Cd$_{3}$Se$_{2}$Te (P31m, No. 157), Ga substitutional on Cd (next to 4 Se), site fraction 1/18 by MACE-MPA-0+D3(BJ) (machine-learned potential) => substitutional energy 0.56 eV
CaIn$_{2}$SnTe$_{4}$ (P2/m, No. 10), Pb substitutional on In (site 2 of 2), site fraction 1/8 by optB86b-vdW => density of electronic states g(E) within roughly 0.4 eV on either side of the Fermi level 0.418 states/eV per atom
La$_{2}$Sb(100) surface (P4/nmm, No. 129), thickness t = 9.2 Å by PET-OMat-S (machine-learned potential) => surface energy σ 0.69 J/m2
BaSrPtSi, (11-20)-oriented film, ~11 Å thick, indexed on the ordered crystal's axes, outermost Ba replaced by Ca by DFT-HSE06 => density of electronic states g(E) within roughly 0.2 eV on either side of the Fermi level 0.600 states/eV per atom
AgCu2Al4 (I4mm), Mn substituting for Cu (next to 8 Al and 4 Cu), 1 in 10 by DFT (LDA) (remark: doubtful: the result may owe much to the strain of another method's geometry) => net magnetic moment of the simulation cell (spin only) 2.915 Bohr magnetons, maximum site-projected spin moment 2.859 Bohr magnetons
Ca$_{2}$Ag$_{3}$In$_{2}$(100) surface (C2/m, No. 12), thickness t = 10.2 Å by DFT-r2SCAN => work function φ 3.40 eV
Mg2Pt3Al (Cmmm) by v2-sregTM => density of electronic states g(E) within roughly 0.4 eV on either side of the Fermi level 0.241 states/eV per atom
Ni$_{8}$SnAs$_{2}$(100) surface (P-1, No. 2), thickness t = 8.2 Å by DFT-HSE06 => density of electronic states g(E) within roughly 0.2 eV on either side of the Fermi level 0.425 states/eV per atom
Ti$_{3}$Se$_{3}$S$_{2}$Te (Cm, No. 8) by BEEF-vdW => heat of formation -1.12 eV/atom
Zr$_{3}$Co$_{4}$Ge$_{4}$ (C2/m, No. 12), Ni substitutional on Co, site fraction 1/12 by DFT-PBEsol (remark: doubtful: it relaxed to a cell whose proportions differ from the given one's by over 8%) => substitutional energy -0.29 eV
IrPt$_{11}$Ag$_{4}$ (P4/mmm, No. 123), pair in the middle configuration by DFT-HSE06 (remark: doubtful: it includes the strain energy of another functional's geometry) => E(pair) − E(isolated defects) 0.142 eV
TaRuCu$_{3}$Pt (R3m, No. 160) by DFT-r2SCAN => heat of formation -0.08 eV/atom
La$_{4}$PdAg$_{3}$ (Pmm2, No. 25), neutral antisite Ag on the La sublattice (next to 3 Ag and 4 Pd), 32-atom supercell, referenced to the pure elements by DFT-r2SCAN => ΔE$_{f}$ 1.15 eV
MgPd$_{5}$Ag$_{4}$ (P4/mmm, No. 123) by DFT-PBEsol => heat of formation -0.17 eV/atom
RbK2Ag3Sb2 (R-3m), Cd substituting for Ag, 1 in 12 by PET-OMat-S (machine-learned potential) => substitutional energy 0.28 eV
MnFe$_{5}$Ni$_{6}$ (C2/m, No. 12) by DFT-PBEsol => total magnetic moment per atom 1.54 μB/atom
CrPd$_{4}$(110) surface (I4/m, No. 87), thickness t = 4.3 Å by HISS (remark: not the ground state) => density of electronic states g(E) within roughly 0.2 eV on either side of the Fermi level 0.229 states/eV per atom, spin polarization near the Fermi level 46.00 %, maximum site-projected spin moment 3.633 Bohr magnetons
wolframite-type ScTaO$_{4}$(110) surface, thickness t = 3.7 Å by DFT-r2SCAN => surface energy σ 1.23 J/m2
ordered Zr$_{0.5}$Ti$_{0.5}$Ge$_{2}$O$_{6}$ (C2, No. 5) by r²SCAN+D3(BJ) => computed largest E$_{g}$ near the Fermi energy 3.982 eV, computed electronic gap between occupied and empty levels 3.982 eV
Pt$_{3}$AuZn$_{4}$(110) surface (P4/mmm, No. 123), thickness t = 6.0 Å by DFT-HSE06 (remark: doubtful) => density of electronic states g(E) within roughly 0.2 eV on either side of the Fermi level 0.265 states/eV per atom
CaRu$_{4}$Sn$_{6}$ (I-42m, No. 121) by DFT-r2SCAN => heat of formation -0.27 eV/atom
MgAl$_{2}$GeN$_{4}$(100) surface (I-42m, No. 121), thickness t = 4.5 Å by PET-OMat-S (machine-learned potential) => surface energy σ 3.23 J/m2
Ta3RhCo8 (P2/m), V substituting for Ta (next to 12 Co), 1 in 6 by DFT-HSE06 => density of electronic states g(E) within roughly 0.4 eV on either side of the Fermi level 0.364 states/eV per atom
CaHgBr$_{2}$(11-20) surface (R-3m, No. 166), thickness t = 10.4 Å by DFT-r2SCAN => ionization energy 5.25 eV
TlNbOF$_{4}$(100) surface (C2, No. 5), thickness t = 4.6 Å by HISS => computed energy gap 6.21 eV
ordered In$_{0.4}$Ga$_{0.6}$As (Cm, No. 8), neutral In-site vacancy, 30-atom supercell, referenced to the pure elements by mBEEF (remark: doubtful: it includes the strain energy of another functional's geometry) => ΔE$_{f}$ 3.68 eV
CrMn$_{2}$Si (Fm-3m, No. 225), Ti substitutional on Mn, site fraction 1/16 by DFT-PBEsol => substitutional energy 0.62 eV
SrRh6Ge3Si (P-6m2), neutral Ge-on-Rh antisite (12-fold site), 33-atom cell by DFT-HSE06 => density of electronic states g(E) within roughly 0.4 eV on either side of the Fermi level 0.290 states/eV per atom
InAl$_{2}$NP$_{2}$ (Imm2, No. 44) by AFQMC => atomization energy per atom 4.294 eV/atom
ordered Zn$_{0.5}$Cd$_{0.3}$Hg$_{0.2}$Se$_{0.2}$Te$_{0.8}$ (Pm, No. 6) by DFT (LDA) (remark: doubtful: it includes the strain energy of another functional's geometry) => ΔH$_{mix}$ relative to Cd$_{4}$HgSeTe$_{4}$ (R3m) and Zn$_{4}$HgSeTe$_{4}$ (R3m) 3.451 meV atom⁻¹
HfPd$_{8}$Al$_{2}$(001) surface (Immm, No. 71), thickness t = 18.2 Å by SOGGA => density of electronic states g(E) within roughly 0.2 eV on either side of the Fermi level 0.329 states/eV per atom
LiScI$_{4}$ (C2/m, No. 12), freestanding sheet, number of layers: 2 by PET-MAD-S 1.6+D3(BJ) (machine-learned potential) => energy of cleavage 0.20 J/m2